| Formula | Symmetry | Method | Result |
|---|---|---|---|
| Al4B6O15 | R3 | r²SCAN | change of the gap with temperature near 300 K at a fixed lattice, with r2SCAN's phonons -0.612 meV/K |
| AlSi<sub>3</sub>Y<sub>4</sub> | I4/mcm | r²SCAN | volume 22.4 Å³ per atom |